Calculated properties

[DFT (PBE)] WGeSi (I4mm): K0 = 198 GPa
[SevenNet-0 (machine-learned potential)] Ti6CN5 (C2/m, #12): K0 = 281 GPa
[MACE-MPA-0 (machine-learned potential)] ordered GaP0.4As0.6 (Imm2, #44): K0 = 73 GPa
[DFT (PBEsol)] PtPdTe4 (P21/c, #14): K0 = 98 GPa
[PET-OMat-S+D3(BJ) (machine-learned potential)] Hf3Se5S (P31m, #157): K0 = 40 GPa
[MACE-MPA-0 (machine-learned potential)] Cd2Sn3O8 (C2/m, #12): K0 = 105 GPa
[DFT (r2SCAN)] ordered Hf0.25Zr0.75N (Pm-3m, #221): K0 = 271 GPa
[PET-MAD-S 1.6+D3(BJ) (machine-learned potential)] AlB3N2P2 (P21/m, #11): K0 = 52 GPa
[SevenNet-l3i5 (machine-learned potential)] ordered In0.4Al0.6P0.4As0.6 (R3m, #160): K0 = 62 GPa
[MACE-MPA-0 (machine-learned potential)] Zr4CN3 (Pm-3m, #221): K0 = 246 GPa
[SevenNet-0 (machine-learned potential)] Li3Ga2AlSO5 (P1, #1): K0 = 108 GPa
[SevenNet-0 (machine-learned potential)] Lu5Sc3Te (P-62m): K0 = 57 GPa
[MACE-MPA-0+D3(BJ) (machine-learned potential)] ordered ScIn0.25Ga0.25Al0.5O3 (R3, #146): K0 = 181 GPa
[MACE-MPA-0 (machine-learned potential)] HfZr2N3 (C2/m, #12): K0 = 259 GPa
[Stillinger-Weber (force field)] ordered Cd0.5Zn0.5Te0.75Se0.25 (R3m, #160): K0 = 50 GPa
[PET-OMAD-S (machine-learned potential)] Hf5ZrN6 (C2/m, #12): K0 = 261 GPa